Simulation summary

With a mean-field microkinetic model on RPBE//rev-vdW-DF2 (worse than guessing on published processes), we obtain for thermal ALD of CoSi2 on Si-terminated CoSi2(111) from CoCp(CO)2, then Si2H6 (doses: 10 Pa for 2 s then 100 Pa for 10 s, with 5 s purges) (remark: this model missed its lab check; growth from the precursor alone may be false; the model has no sink for the precursor's carbon, so any that stays limits growth; no growth of CoSi2; that may be false, as this functional puts deposition too far uphill) a net Co growth per cycle (400 °C) of 0.00 atoms/nm² and a net Si growth per cycle (400 °C) of 0.00 atoms/nm².

Calculations on the Co/Si-terminated CoSi(100) surface dosed with Co(tmeda)Cl2 and then SiH3CH3 during thermal ALD of CoSi (doses: 10 Pa for 2 s then 100 Pa for 10 s, with 5 s purges, tmeda: tetramethylethylenediamine) with a mean-field microkinetic model on rev-vdW-DF2 (worse than guessing on published processes) (remark: this model missed its lab check; growth from the precursor alone may be false; the precursor already loosens a ligand as it lands; the model has no sink for the precursor's carbon, so any that stays limits growth; some by-products' volatility is assumed; self-limited growth, off the film's composition, with solid C favoured) yield a net Co growth per cycle (200 °C) of 4.5 atoms/nm² and a net Si growth per cycle (200 °C) of 8.9 atoms/nm².